ZrPu3Li4S8 (R-3m) / r²SCAN / volume per atom: 20.6 Å³ per atom
K4P2Se6·4H2O (Cmce) / r²SCAN / volume per atom: 18.6 Å³ per atom
ScBi2TlO6 (R3) / r²SCAN / volume per atom: 14.7 Å³ per atom
VZr2Te6 (C2/m) / r²SCAN+rVV10 / volume per atom: 29.3 Å³ per atom
ZnPd12Hf3 (P4/mmm) / r²SCAN / volume per atom: 15.5 Å³ per atom
Ga2RhMg (P2_1/c) / r²SCAN / volume per atom: 16.2 Å³ per atom
ZnBa2H6 (Fm-3m) / r²SCAN / volume per atom: 13.8 Å³ per atom
TiBa3P3 (Cmce) / r²SCAN+rVV10 / volume per atom: 30.6 Å³ per atom
Fe2SrSi2 (I4/mmm) / r²SCAN / volume per atom: 17.8 Å³ per atom
Mn2SrCsCl8 (P-3) / r²SCAN+U+rVV10 / volume per atom: 29.6 Å³ per atom
KWO2F3 (Imma) / r²SCAN / volume per atom: 16.2 Å³ per atom
Fe2AgKI8 (P-3) / r²SCAN+U+rVV10 / volume per atom: 38.3 Å³ per atom